First-principles data

Calculations on the reaction HI* + O* → OH* + I* on Si-terminated MnP-type RhSi(011) (axes b < a < c) with harmonic transition-state theory on r2SCAN+rVV10//rev-vdW-DF2 (remark: the same calculation in rev-vdW-DF2 missed its lab check on barriers; probably too high; no saddle, as the path falls straight to the products) yield a log10 k_b (s⁻¹ per site, unit coverages) at 300 °C of -7.8.
Calculations on the transfer of one iodine atom from adsorbed MoI2 to the Mo/N-terminated β-Mo2N(001) surface to leave adsorbed MoI with harmonic transition-state theory on optB88-vdW//rev-vdW-DF2 (remark: the same calculation in rev-vdW-DF2 missed its lab check on barriers) yield a log10 k_b (s⁻¹ per site, unit coverages) at 300 °C of 10.5.